DFT results

Within DFT-r2SCAN, interstitial Fe at the perfect 60° dislocation in Si (Fd-3m) (Burgers vector 1/2⟨110⟩, line along ⟨110⟩, glide plane (111), core structure: glide set, with a 5/7 ring and its core atoms paired along the line, one defect per 15.4 Å of line) (remark: this method missed its lab check; an electronic state is unsure) is found to have a defect–dislocation binding energy at EF = EV + 0.21 eV, positive for attraction of 0.30 eV and a defect–dislocation binding energy at EF = EV + 0.34 eV, positive for attraction of 0.30 eV.